Simulation summary

Zr2HfGeO8 (Cm), on the lattice of Zr2TiGeO8; GLLB-SC (remark: doubtful); hole effective mass (harmonic mean over directions) 5.583 m_e
β-B2HfO5, +2.25% [001]/[010] shear strain; PBE (remark: doubtful); hole effective mass (harmonic mean over directions) 4.059 m_e
ScGaO3 (C2/m, monoclinic); LDA; hole effective mass (harmonic mean over directions) 1.976 m_e
rock-salt RbBr (Fm-3m); r²SCAN; hole effective mass (harmonic mean over directions) 1.531 m_e